DFT results

DFT-PBE predicts that KSrCl3 in P4/mbm has an elastic constant C33 of 58.58 GPa, an elastic constant C44 of 7.58 GPa and a Poisson's ratio (Hill average) of 0.313.
SevenNet-0 (machine-learned potential) gives ScN in Fm-3m (on the lattice of TiN) a shear modulus (Hill average) of 135.4 GPa, a Young's modulus (Hill average) of 368.9 GPa, an elastic constant C11 of 774.5 GPa, an elastic constant C12 of 280.1 GPa, an elastic constant C44 of 88.42 GPa and a Poisson's ratio (Hill average) of 0.362.
DFT-PBE predicts that ordered Sc0.8In0.2N in Immm has a longest distance from In to its first shell of neighbours of 2.347 Å.
DFT-PBEsol gives Hf2N in P4_2/mnm (+2.25% biaxial strain in the (001) plane) (remark: doubtful) an energy relative to the unstrained cell of 19.76 meV/atom.
DFT (LDA) gives CsBiF4 in R-3m (+2.25% shear strain between [0001] and [1-100]) an energy relative to the unstrained cell of 0.641 meV/atom and a shear stress of 0.480 GPa.
DFT-PBEsol gives a two-dimensional (2D) nanosheet of As2Se3 (+2.4% uniaxial strain along a shortest lattice vector) an energy relative to the unstrained cell of 3.601 meV/atom and a uniaxial stress, positive in tension of 1.400 N/m.
DFT (LDA) gives Mn2As in P4/nmm (spins ferromagnetic) a density of states within about 0.2 eV of the Fermi level of 0.535 states/eV per atom, a spin polarisation near the Fermi level of -48.27 % and a largest spin moment on one atom of 3.119 μB. When Mn2As (tetragonal, P4/nmm) is measured, the ordered moment is 3.7 μB (powder, for Mn, Mn(I) site, neutron diffraction).
DFT-PBE gives GaAl2N3 in P3m1 (-0.75% biaxial strain in the (10-10) plane) a mean electron effective mass of 0.24 electron masses.
DFT-PBEsol predicts that Ga3AlP3As in Cm has a shortest distance from Ga to its first shell of neighbours of 2.347 Å and a longest distance from Ga to its first shell of neighbours of 2.443 Å.
DFT-PBEsol gives Li2BiNbSe6 in P4/m a density of 5.173 g/cm³, a mean distance to the nearest neighbour of 2.655 Å, a lattice constant a of 6.902 Å, a lattice constant c of 5.321 Å and a mean distance from the Bi site to its 6 nearest neighbours of 2.810 Å.
PET-OMAD-S+D3(BJ) (machine-learned potential) predicts that AuInCl4 in C2/m has a volume of 23.7 Å³ per atom.
DFT-PBEsol gives Ta2Mo3Co3 in Amm2 (at 10 GPa) a theoretical band gap of 0.00 eV.
PBE+D3(BJ) gives HfCl4 in P2/c a static dielectric constant of 5.6.
DFT-PBE gives La2RuVO6 in P4/mmm (at 5 GPa) a spin polarisation near the Fermi level of 63.39 %.
DFT-PBEsol gives CoPt2Si6 in Immm a density of states within about 0.2 eV of the Fermi level of 0.164 states/eV per atom.
DFT-PBE predicts that Sr2CoWS6 in Fm-3m has a net magnetic moment of 0.13 μB per atom.
B3LYP gives YInAlN3 in P3m1 (-3% biaxial strain in the (0001) plane) a theoretical band gap of 2.89 eV.
DFT-PBEsol gives WTeO6 in P4/mmm (at 5 GPa) a theoretical band gap of 0.00 eV.
DFT (LDA) predicts that Cs2FeGaS4 in C2 (+1.5% biaxial strain in the (001) plane) has a volume of 28.0 Å³ per atom.
DFT-PBE gives Cu in I4/mmm a density of states within about 0.2 eV of the Fermi level of 0.299 states/eV per atom and a mean Fermi velocity of 10.93 10⁵ m/s.
DFT (LDA) predicts that a sheet of NbSnS4 (-0.75% uniaxial strain in its plane, at right angles to a shortest lattice vector) has a density of states within about 0.2 eV of the Fermi level of 0.448 states/eV per atom, an energy relative to the unstrained cell of 0.471 meV/atom and a uniaxial stress, positive in tension of -0.546 N/m.
PBE+D3(BJ) gives ordered Mg0.5Cd0.5Te in I-42d an energy relative to the R3m structure of 0.22 meV/atom.
DFT-PBE gives CuPt-ordered GaAs0.5Sb0.5 (remark: doubtful) a density of states within about 0.2 eV of the Fermi level of 0.027 states/eV per atom.
DFT-PBE predicts that HfSiCSn in Pmm2 has a density of states within about 0.2 eV of the Fermi level of 0.717 states/eV per atom.